Relaxed structures from a DFT study of N on O's site next to Y on Hf's site in HfSiO4 (I41/amd)

They can include metastable forms and reference structures, such as a clean host or a free molecule. Learned potentials proposed many of the starting structures, and made any amorphous part.

A periodic cell (Hf59NO239Si60Y, charge -2), relaxed in r2SCAN:
360
Lattice="-6.5813 -13.1625 5.9707 -9.8719 9.8719 -8.956 0 -13.1625 -11.9414" pbc="T T T"
O -9.873 -4.509 -18.989
O -9.869 -2.081 -18.99
Si -9.872 -3.294 -17.912
O -11.085 -6.583 -17.495
O -8.657 -6.579 -17.494
O -11.087 -9.871 -16.834
O -11.084 -3.296 -16.836
O -8.654 -3.297 -16.842
Hf -13.164 -9.872 -16.417
Si -9.872 -6.58 -16.419
Si -9.862 -0.003 -16.423
O -13.163 -11.948 -16.002
O -13.161 -7.799 -16.001
O -6.584 -7.793 -16.001
O -6.585 -5.365 -16.001
O -9.843 -1.223 -15.355
O -9.838 1.215 -15.354
O -9.871 -11.944 -15.346
O -9.872 -7.796 -15.347
O -9.87 -5.366 -15.344
Si -13.164 -13.164 -14.928
Hf -9.873 -9.871 -14.928
Si -6.584 -6.58 -14.924
Hf -9.872 -3.287 -14.927
O -14.378 -9.875 -14.508
O -11.951 -9.873 -14.512
O -7.798 -9.867 -14.509
O -5.368 -9.867 -14.507
O -11.939 -3.29 -14.506
O -7.794 -3.289 -14.514
O -14.378 -13.166 -13.855
O -11.949 -13.162 -13.854
O -7.798 -13.159 -13.854
O -11.945 -6.582 -13.854
O -7.8 -6.581 -13.852
O -5.368 -6.58 -13.851
O -7.782 -0.007 -13.852
Si -13.161 -16.453 -13.435
Hf -9.871 -13.163 -13.435
Si -13.164 -9.873 -13.433
Si -6.583 -9.868 -13.432
Hf -9.873 -6.58 -13.432
Si -6.582 -3.289 -13.435
Hf -9.852 0 -13.429
O -9.885 -15.234 -13.011
O -9.883 -11.086 -13.026
O -3.281 -11.088 -13.025
O -9.885 -8.658 -13.026
O -3.28 -8.658 -13.024
O -9.871 -4.507 -13.017
O -9.86 -2.08 -13.019
O -9.861 2.077 -13.015
O -9.872 4.508 -13.012
O -13.164 -17.667 -12.358
O -13.161 -15.238 -12.36
O -13.163 -11.09 -12.361
O -6.583 -11.089 -12.366
O -13.159 -8.659 -12.359
O -6.583 -8.651 -12.363
O -13.164 -4.515 -12.363
O -6.583 -4.506 -12.368
O -6.581 -2.075 -12.359
O -6.582 -15.228 -12.35
Si -9.876 -16.452 -11.94
Hf -13.161 -13.162 -11.944
Hf -6.58 -13.161 -11.937
Si -9.882 -9.872 -11.948
Si -3.283 -9.873 -11.949
Hf -13.166 -6.583 -11.94
Hf -6.583 -6.582 -11.932
Si -9.87 -3.291 -11.941
Si -9.879 3.292 -11.941
O -15.23 -13.168 -11.533
O -11.088 -13.16 -11.53
O -8.662 -13.166 -11.531
O -4.498 -13.167 -11.53
O -2.071 -13.161 -11.528
O -11.089 -6.587 -11.53
O -8.664 -6.58 -11.529
O -4.501 -6.58 -11.529
O -11.082 -0.001 -11.528
O -8.651 -0.003 -11.516
O -11.091 -16.458 -10.865
O -8.662 -16.453 -10.865
O -4.502 -16.453 -10.863
O -15.237 -9.871 -10.874
O -11.093 -9.875 -10.87
O -8.662 -9.87 -10.891
O -4.502 -9.873 -10.89
O -2.07 -9.876 -10.872
O -11.083 -3.293 -10.866
O -8.655 -3.291 -10.867
O -4.507 -3.291 -10.869
O -11.091 3.296 -10.863
O -8.672 3.29 -10.858
Hf -6.582 -16.451 -10.454
Si -9.874 -13.165 -10.452
Si -3.285 -13.166 -10.452
Si -9.874 6.581 -10.45
Si -9.879 -19.74 -10.443
Hf -13.163 -16.453 -10.448
Hf -13.163 -9.871 -10.443
Hf -6.582 -9.88 -10.443
Si -9.877 -6.581 -10.449
Si -3.289 -6.582 -10.448
Hf -13.162 -3.287 -10.449
Hf -6.58 -3.295 -10.446
Si -9.875 -0.002 -10.449
O -6.58 -11.974 -10.052
O -6.583 -5.366 -10.06
O -6.582 -18.527 -10.026
O -13.156 -14.378 -10.035
O -6.58 -14.39 -10.042
O -13.16 -11.951 -10.035
O -13.156 -7.796 -10.029
O -6.582 -7.79 -10.031
O -13.158 -5.368 -10.034
O -13.135 -1.224 -10.014
O -6.58 -1.215 -10.03
O -6.59 1.214 -10.031
O -9.881 -20.956 -9.369
O -9.877 -18.527 -9.366
O -3.288 -18.529 -9.365
O -9.883 -14.384 -9.383
O -3.275 -14.384 -9.382
O -9.876 -11.952 -9.381
O -3.282 -11.953 -9.38
O -9.874 -7.797 -9.38
O -3.291 -7.799 -9.381
O -9.897 -5.36 -9.384
O -3.269 -5.362 -9.384
O -9.872 -1.215 -9.37
O -9.876 1.214 -9.371
O -9.872 5.368 -9.371
O -9.873 7.795 -9.372
Si -6.582 -19.742 -8.951
Hf -9.871 -16.451 -8.953
Hf -3.292 -16.451 -8.954
Si -13.152 -13.164 -8.957
Si -6.579 -13.178 -8.959
Hf -9.855 -9.872 -8.96
Hf -3.309 -9.873 -8.96
Si -13.157 -6.58 -8.954
Si -6.583 -6.567 -8.954
Hf -9.87 -3.296 -8.955
Hf -3.29 -3.296 -8.953
Si -13.155 0 -8.954
Si -6.583 0 -8.956
Hf -9.877 3.289 -8.957
O -7.798 -9.929 -8.607
O -5.365 -9.929 -8.606
O -11.949 -16.453 -8.541
O -7.796 -16.456 -8.54
O -5.365 -16.457 -8.539
O -14.383 -9.871 -8.549
O -11.957 -9.876 -8.541
O -1.204 -9.878 -8.543
O -14.378 -3.293 -8.535
O -11.948 -3.294 -8.537
O -7.795 -3.291 -8.544
O -5.368 -3.293 -8.544
O -11.945 3.301 -8.53
O -7.807 3.291 -8.526
O -7.798 -19.742 -7.878
O -5.366 -19.744 -7.877
O -11.94 -13.166 -7.882
O -7.808 -13.212 -7.906
O -5.35 -13.211 -7.907
O -14.377 -6.576 -7.885
O -11.947 -6.579 -7.875
O -1.216 -6.586 -7.877
O -7.827 -6.498 -7.929
O -5.338 -6.499 -7.929
O -11.945 -0.001 -7.868
O -7.8 0.01 -7.883
O -5.37 0.002 -7.878
O -7.801 6.584 -7.878
Si -6.58 -23.036 -7.464
Hf -9.875 -19.744 -7.461
Si -6.581 -16.452 -7.463
Hf -9.861 -13.159 -7.465
Hf -3.297 -13.159 -7.466
Si -13.173 -9.873 -7.467
Si -6.582 -9.865 -7.488
Hf -9.852 -6.582 -7.458
Hf -3.313 -6.583 -7.457
Si -13.162 -3.293 -7.463
Si -6.581 -3.3 -7.458
Hf -9.871 -0.001 -7.463
Si -6.581 3.292 -7.463
Hf -9.873 6.58 -7.463
O -9.881 -15.243 -7.052
O -3.282 -15.244 -7.051
O -9.897 -11.088 -7.058
O -3.263 -11.089 -7.059
O -9.896 -8.661 -7.06
O -3.268 -8.663 -7.06
O -9.889 -4.496 -7.05
O -9.871 -17.669 -7.046
O -3.277 -4.499 -7.048
O -9.873 -2.071 -7.045
O -3.29 -2.073 -7.047
O -9.878 2.076 -7.044
O -9.873 4.507 -7.043
O -6.581 -11.187 -6.531
N -6.583 -8.585 -6.48
O -6.58 -24.252 -6.39
O -6.58 -21.822 -6.389
O -6.581 -17.679 -6.398
O -6.579 -15.248 -6.383
O -13.192 -11.092 -6.396
O -13.197 -8.654 -6.397
O -13.166 -4.505 -6.384
O -6.582 -4.484 -6.368
O -13.162 -2.078 -6.386
O -6.585 -2.054 -6.41
O -13.156 2.077 -6.381
O -6.582 2.08 -6.383
O -6.584 4.508 -6.386
Hf -6.585 -19.747 -5.969
Si -9.874 -16.453 -5.971
Si -3.289 -16.454 -5.971
Hf -13.158 -13.161 -5.97
Hf -6.58 -13.143 -5.966
Si -9.93 -9.873 -5.975
Si -3.232 -9.874 -5.975
Hf -6.583 -6.69 -5.966
Hf -13.162 -6.586 -5.974
Hf -0.006 -6.587 -5.974
Si -9.876 -3.288 -5.971
Si -3.287 -3.287 -5.971
Hf -13.162 -0.002 -5.973
Hf -6.579 -0.001 -5.972
Si -9.873 3.291 -5.97
Hf -6.581 6.582 -5.971
O -8.657 -19.752 -5.558
O -11.092 -13.161 -5.55
O -8.669 -13.18 -5.563
O -4.49 -13.179 -5.565
O -15.241 -6.577 -5.554
O -8.686 -6.552 -5.562
O -4.482 -6.554 -5.563
O -8.659 0.005 -5.554
O -11.106 -6.584 -5.539
O -2.062 -6.586 -5.54
O -11.088 0 -5.549
O -4.507 -0.005 -5.549
O -8.659 -16.458 -4.899
O -4.502 -16.466 -4.895
O -11.175 -9.864 -4.934
O -8.79 -9.903 -4.851
O -4.373 -9.906 -4.852
O -1.987 -9.866 -4.934
O -15.238 -3.296 -4.893
O -11.093 -3.288 -4.896
O -8.669 -3.272 -4.889
O -4.495 -3.27 -4.89
O -2.071 -3.289 -4.895
O -8.659 3.292 -4.895
O -4.51 3.292 -4.884
Hf -6.585 -23.038 -4.475
Hf -6.583 -16.466 -4.484
Si -9.873 -13.166 -4.477
Si -3.287 -13.166 -4.478
Hf -13.181 -9.872 -4.473
Y -6.582 -9.832 -4.531
Si -9.879 -6.577 -4.475
Si -3.289 -6.578 -4.475
Hf -13.161 -3.294 -4.478
Hf -6.581 -3.286 -4.498
Si -9.872 0.001 -4.478
Si -3.29 0 -4.478
Hf -6.581 3.293 -4.476
O -6.582 -20.966 -4.06
O -6.586 -18.544 -4.067
O -6.58 -12.051 -4.092
O -13.181 -7.793 -4.058
O -13.169 -5.363 -4.057
O -13.164 -1.216 -4.062
O -6.584 -1.199 -4.07
O -6.582 1.226 -4.055
O -6.577 -14.455 -4.024
O -6.584 -7.671 -4.021
O -6.583 -5.245 -3.963
O -9.869 -14.385 -3.405
O -9.892 -11.963 -3.389
O -3.269 -11.964 -3.388
O -9.884 -7.783 -3.387
O -3.284 -7.784 -3.388
O -9.878 -5.359 -3.397
O -3.292 -5.36 -3.398
O -9.878 -1.209 -3.398
O -3.282 -1.21 -3.397
O -3.293 1.215 -3.403
Si -6.587 -19.751 -2.983
Si -6.58 -13.209 -2.988
Hf -9.858 -9.873 -2.991
Hf -3.306 -9.874 -2.991
Si -13.167 -6.58 -2.984
Si -6.584 -6.494 -2.953
Hf -9.865 -3.29 -2.984
Hf -3.297 -3.29 -2.985
Si -6.582 0.005 -2.987
Hf -3.291 3.291 -2.988
O -7.797 -16.477 -2.564
O -5.361 -16.484 -2.56
O -11.956 -9.87 -2.571
O -14.378 -3.291 -2.566
O -11.949 -3.288 -2.569
O -1.217 -3.289 -2.567
O -7.808 -3.243 -2.55
O -5.356 -3.242 -2.551
O -7.852 -9.866 -2.459
O -5.312 -9.867 -2.46
O -7.793 -13.179 -1.901
O -5.367 -13.181 -1.9
O -11.956 -6.575 -1.905
O -7.8 -6.541 -1.868
O -5.369 -6.542 -1.867
O -5.366 0.002 -1.912
O -1.212 -0.003 -1.909
Si -6.581 -16.465 -1.492
Hf -9.871 -13.159 -1.495
Si -6.582 -9.866 -1.475
Hf -9.87 -6.584 -1.489
Hf -3.299 -6.585 -1.488
Si -6.582 -3.272 -1.493
Hf -3.29 -0.002 -1.495
O -9.902 -11.095 -1.058
O -9.905 -8.644 -1.054
O -3.26 -8.645 -1.054
O -9.878 -4.502 -1.073
O -3.289 -4.503 -1.072
O -3.279 -2.072 -1.068
O -6.58 -17.674 -0.41
O -6.581 -15.247 -0.419
O -6.581 -11.086 -0.387
O -6.582 -8.652 -0.382
O -6.582 -4.487 -0.412
Hf -6.581 -13.159 -0.004
Si -9.881 -9.871 0.001
Hf -6.584 -6.579 0.01
Si -3.288 -3.291 0.001
Hf 0.001 -0.002 -0.002
O -8.656 -13.163 0.421
O -11.095 -6.569 0.425
O -8.662 -6.578 0.433
O -4.505 -6.58 0.435
O -8.666 -9.871 1.081
O -4.498 -9.871 1.082
O -2.074 -3.296 1.078
Hf -6.581 -16.455 1.49
Hf -6.582 -9.871 1.49
Si -3.287 -6.58 1.499
O -6.581 -14.379 1.909
O -6.579 -11.948 1.919
O -6.582 -7.797 1.925
Si -6.58 -13.166 2.985
O -7.795 -9.874 3.403
O -5.363 -9.873 3.406
